Simulation summary

DFT (r2SCAN) predicts that the manganese chromium vanadium sulfide MnCrVS4 [Cm, No. 8] has an avg. on-site spring constant k of Mn of 123 N/m, an avg. on-site spring constant k of Cr of 169 N/m, an avg. on-site spring constant k of V of 133 N/m and an avg. on-site spring constant k of S of 139 N/m. DFT (r2SCAN) predicts that CaAgP [P-62m] has an avg. on-site spring constant k of Ca of 88 N/m, an avg. on-site spring constant k of Ag of 50 N/m and an avg. on-site spring constant k of P of 99 N/m.